{"compound": "Bi1 O2 Tl1", "space_group": "I-4m2, No. 119", "method": "HSE", "computed band gap [eV]": 1.12}
{"compound": "HfO2: monoclinic HfO2 with 2 Ti and 2 H added, and 2 Hf removed, structure c52a4f", "method": "PBEsol", "energy from the start [eV]": -1.22}
{"compound": "CuAlO2 doped to 10^20.3 cm⁻³ with magnesium, grown at 910 °C in 10^0 bar of hydrogen with anion and copper shares of 0.7 and 1 respectively, and subsequently annealed at 600 °C", "method": "r2SCAN", "remark": "hydrogen from H2 or its compound with the anion, whichever gives it the lower chemical potential", "log10 of the holes per cm³": 18.88, "log10 of the compensating charge per cm³": 12.55, "supersaturation [eV]": -0.669}
{"compound": "Al5 Mo1", "space_group": "R-3c, No. 167", "method": "r²SCAN", "magnetic moment [μB/atom]": 0.00}
{"compound": "SnSe with Na impurities at 10^20.03 cm⁻³, grown at 400 °C under conditions corresponding to 1 on a scale from anion-poor (0) to anion-rich (1)", "method": "r2SCAN", "log10 of the holes per cm³": 20.05, "log10 of the compensating charge per cm³": 14.24, "log10 of the solubility per cm³": 20.18, "supersaturation [eV]": -0.0532}
{"compound": "CsAlS2", "space_group": "I-42d", "method": "r2SCAN+rVV10", "volume [Å³/atom]": 27.9}
{"compound": "tin in Al39Ga6In3N48", "method": "r2SCAN (Freysoldt)", "(+/−) depth [eV]": 0.186, "correlation energy U [eV]": -0.150, "optical ionisation energy [eV]": 1.56}
{"compound": "Si: the Si(001) surface with 4 O added, structure 404d50", "method": "PBEsol", "energy from the start [eV]": 0.24}
{"compound": "Li2BeO2", "space_group": "I-42d", "method": "GW (G0W0 from r2SCAN)", "computed band gap [eV]": 9.98}
{"compound": "AlN: AlN with 1 Sc and 2 H added, and 1 Al removed, in charge state +2, structure cb8990", "method": "PBEsol", "energy from the start [eV]": -0.61}
{"compound": "Tl in Cu at 500 °C and −0.5 GPa", "method": "LDA", "remark": "positive pressure is hydrostatic tension", "exchange barrier [eV]": 0.317, "solute's relaxation volume [Å³]": 11.8, "attempt frequency [THz]": 2.20, "log10 of the solute's D in cm²/s": -13.50}
{"compound": "tetragonal Fe2B", "space_group": "I4/mcm", "method": "r²SCAN", "formation energy [eV/atom]": -0.24, "measured": "formation enthalpy = -17 kcal/mol (298 K)"}